{"compound": "Li₂SnGeS₄", "space_group": "Cm", "system": "-1.5% (100) biaxial strain, out-of-plane dimension fixed", "method": "LDA", "remark": "doubtful", "harmonic average of the effective mass of holes over crystal directions [m0]": 0.597}
{"compound": "Ge2SeTe", "space_group": "Pmn21", "method": "rev-vdW-DF2", "remark": "doubtful: the gap is so narrow that the bands may be inverted", "harmonic average of the effective mass of holes over crystal directions [m0]": 0.219}
{"compound": "Tl₂NaSbO₄", "space_group": "I4̄", "method": "HSE", "remark": "doubtful", "harmonic average of the effective mass of holes over crystal directions [m0]": 5.106}
{"compound": "C₄H₄FN₃O", "space_group": "P2₁/c", "system": "pressure: 4 GPa", "method": "rVV10", "harmonic average of the effective mass of holes over crystal directions [m0]": 3.760}
{"compound": "zinc blende magnesium selenide", "system": "shear strain of +1.12% between the [001] and [110] directions", "method": "mBEEF", "harmonic average of the effective mass of holes over crystal directions [m0]": 0.630, "energy difference ΔE with respect to the unstrained lattice [meV per atom]": 0.301, "shear stress [GPa]": 0.327}
{"compound": "Ca₂AgCuS₂F₂", "space_group": "P4̄m2", "method": "rSCAN", "harmonic average of the effective mass of holes over crystal directions [m0]": 1.036}
{"compound": "C₅H₁₀N₂Se₂", "space_group": "C2/c", "method": "r2SCAN+D3(BJ)", "harmonic average of the effective mass of holes over crystal directions [m0]": 2.539}
{"compound": "sodium lead tantalum oxide NaPb₄Ta₃O₁₂", "space_group": "Im3̄m", "method": "GGA-PBEsol", "harmonic average of the effective mass of holes over crystal directions [m0]": 0.546, "G_VRH [GPa]": 72.05, "Hill-averaged Young's modulus [GPa]": 185.9, "C11 [GPa]": 281.9, "C12 [GPa]": 80.38}
{"compound": "cuprous phosphide (Cu₃P)", "space_group": "Pm3̄m", "method": "WC", "harmonic average of the effective mass of holes over crystal directions [m0]": 0.693}
{"compound": "C6H3Cl3", "space_group": "C2/c", "system": "at 4 GPa", "method": "r2SCAN+D3(BJ)", "harmonic average of the effective mass of holes over crystal directions [m0]": 1.372}
{"compound": "Zn2LaBiO6", "space_group": "R-3", "system": "+1.8% shear strain between [11-20] and [1-100]", "method": "r²SCAN", "remark": "doubtful", "harmonic average of the effective mass of holes over crystal directions [m0]": 1.574}
{"compound": "indium aluminum phosphide In₂AlP₃", "space_group": "Imm2", "system": "at the lattice parameters of In₂AlAs₃", "method": "GGA-PBEsol", "harmonic average of the effective mass of holes over crystal directions [m0]": 0.141}